DFT (PBEsol) run on rock-salt RbH, (001) biaxial strain, ε = -1% finished: electron effective mass m* = 0.45 mₑ
WC run on spinel MgGa2O4 in No. 227, +2% equibiaxial strain in (001), other strain components zero finished: calculated band gap = 2.66 eV